Calculated properties

We ran r2SCAN+U on SrV6O11 (#40) and found that its shear modulus is 84 GPa and its Young's modulus is 220 GPa.